DFT results

Formula, Symmetry, Theory, Result
ZnRuSbO6, "P42nm, tetragonal", DFT (r2SCAN), per-axis rms displacement of Zn atoms from equilibrium at 298 K 0.074 Å; per-axis rms displacement of Ru atoms from equilibrium at 298 K 0.052 Å; per-axis rms displacement of Sb atoms from equilibrium at 298 K 0.054 Å; per-axis rms displacement of O atoms from equilibrium at 298 K 0.076 Å
ScGe3, Cmcm, DFT (r2SCAN), per-axis rms displacement of Sc atoms from equilibrium at 298 K 0.076 Å; per-axis rms displacement of Ge atoms from equilibrium at 298 K 0.085 Å